{"compound": "Ru at the Σ17 (410)[001] symmetric tilt grain boundary in fcc Cu", "system": "1.26 solute atoms per nm²", "method": "DFT-r2SCAN", "remark": "this method missed its lab check", "lowest segregation energy E_seg,min with respect to the most stable solute site in bulk Cu (negative if bound) [eV]": -0.29}